DFT results

Compound; Symmetry; Functional; Remark; Calculated band gap [eV]
Cr7(PO4)6; P-1, No. 2; hybrid DFT (HSE06); -; 2.15
Ba9Mg4N; I4/m, No. 87; DFT (r2SCAN); -; 0.00
PbZrO3; Imma, No. 74; hybrid DFT (HSE06); -; 3.13
BaFe(SeO4)2; P-1, No. 2; r2SCAN+U; -; 2.09
Ba3AgBiO6; R-3c, No. 167; GW (G0W0@r2SCAN); -; 3.05
NaTlCe2Te4; P2/m; hybrid DFT (HSE06); -; 1.36
Rb4AmO4; C2/m, No. 12; hybrid DFT (HSE06); -; 1.26
Zr5In3S; P63/mcm, No. 193; DFT (r2SCAN); -; 0.00
CsLiNpO3; Cmcm, No. 63; hybrid DFT (HSE06); -; 2.93
ZnSnP4O12; C2/c, No. 15; hybrid DFT (HSE06); -; 5.26
norsethite BaMg(CO3)2; R-3m, No. 166; GW (G0W0@r2SCAN); -; 7.65
Ba6AsTe2Cl3; C2/m; r2SCAN+rVV10; -; 0.00
Cs2LiSbBr6; Fm-3m, No. 225; hybrid DFT (HSE06); -; 2.99
La2Ir3AuGe4; P-4m2; hybrid DFT (HSE06); -; 0.00
Ti6BAs2; P-62m, No. 189; DFT (r2SCAN); -; 0.00
Ta3Nb4Au2; C2/m, No. 12; DFT (r2SCAN); -; 0.00
ulexite (NaCaB5O6(OH)6·5H2O); -; hybrid DFT (HSE06); -; 7.18
Li4Sm3DyTe8; R-3m, No. 166; hybrid DFT (HSE06); 4f levels left out; 1.40
CaNiCuAs2; I-4m2; DFT (r2SCAN); -; 0.00
Na2TlMnI6; R3, No. 146; hybrid DFT (HSE06); -; 0.23
K2RuTe3O12; R-3m, No. 166; hybrid DFT (HSE06); -; 2.31
Cr2PdC; R3m, No. 160; DFT (r2SCAN); -; 0.00
CaMg6Ni6; Immm; DFT (r2SCAN); -; 0.00
TlAuS; Pmma, No. 51; hybrid DFT (HSE06); -; 0.23